Crystal & Symmetry & Case & Functional & Remark & Calculated band gap [eV] \\
\hline
CaMn2Sb2 & P-3m1 & +2% biaxial strain in the (0001) plane & DFT (LDA) & not the ground state & 0.0 \\
Ti2HfTe6 & P-31m, no. 162 & P-31m ordered phase, 67% dissimilar pairs & BEEF-vdW & - & 0.0 \\
ZnCo2Y3 & P4/mmm, no. 123 & - & WC & - & 0.0 \\
Ga2In3As3Sb2 & I-4m2, no. 119 & -0.8% [100] uniaxial strain & r2SCAN+D3(BJ) & - & 0.0 \\
H4SnNCl3 & R3, no. 146 & - & r2SCAN+rVV10 & - & 2.3 \\
Ti2TaNbCo12 & P4/mmm & +1.6% uniaxial strain along [100] & DFT-PBEsol & - & 0.0 \\
CuRhTi4 & Cmmm, no. 65 & - & DFT (LDA) & - & 0.0 \\
In2Al3AsP4 & R3m & - & revTPSS & - & 0.8 \\
CuNb7 & I4/mmm, no. 139 & [001]–[100] shear strain: +1.8% & DFT-r2SCAN & - & 0.0 \\
Bi4Cu2Ba & Cmmm, no. 65 & under biaxial strain of +0.8% in the (010) plane & r2SCAN+D3(BJ) & - & 0.0 \\
SnCo2Ni5 & I4/mmm, no. 139 & - & PBEsol+DMFT & - & 0.0 \\
TaZr3C2 & P-3m1, no. 164 & - & DFT-r2SCAN & - & 0.0 \\
cobalt metagermanate & R32, no. 155 & NSP calculation & BEEF-vdW & - & 0.0 \\
C4H6 & C2/m, no. 12 & - & SCAN0 & - & 7.0 \\
C6H4S4 & P-1 & at 4.5 GPa & HSE06+D3 & - & 2.2 \\
Th2NAsO & P1 & - & HISS & - & 1.6 \\
AlPd6Ta & P4/mmm, no. 123 & +1% [001] uniaxial strain & SG4 & - & 0.0 \\
MnRu2 & P-3m1, no. 164 & in the Fe2Mn lattice & HISS & - & 0.0 \\
AgAuTi2 & Pmm2, no. 25 & - & SCAN+rVV10 & - & 0.0 \\
C4H12Cl2PtS2 & P21/c & at 1.5 GPa & rMGGAC & - & 3.3 \\
Al3Ga4As7 & R3, no. 146 & - & DFT (LDA) & doubtful: the result may owe much to the strain of another method's geometry & 0.9 \\
ordered Si0.5Ge0.4Sn0.1 & Imm2, no. 44 & - & DFT-PBEsol & - & 0.0 \\
Re2V & Fd-3m, no. 227 & - & LDA (VWN) & - & 0.0 \\
Zn2Sb2O7 & C2/m, no. 12 & - & DFT-r2SCAN & doubtful: the cell may not be fully relaxed & 2.0 \\
RuMg2H6 & Fm-3m, no. 225 & -2% [111] uniaxial strain & B1WC & - & 4.4 \\
Sc2Y3SiTe5 & C2/m, no. 12 & under biaxial strain of +1.6% in the (010) plane & DFT-HSE06 & - & 0.0 \\
SnY4Mg3 & R-3m, no. 166 & -0.8% [11-20] uniaxial strain & DFT-HSE06 & - & 0.0 \\
C4H12CuN2O4 & P21/c, no. 14 & at 0.5 GPa & DD-r2SCANH & - & 7.0 \\
Zr3HfS3Se5 & Cm, no. 8 & at 4 GPa & GFN1-xTB (tight binding) & doubtful: it relaxed to a cell whose proportions differ from the given one's by over 8% & 0.0 \\
anhydrous magnesium chloride & - & ultrathin sheet, +1% in-plane biaxial strain & DFT-PBEsol & - & 6.0 \\
CaLaZn & I4mm & +1.6% uniaxial strain along [100], other dimensions held & vdW-DF-C09 & - & 0.0 \\
HfZr5GaSb2 & Amm2 & - & AM05 & - & 0.0 \\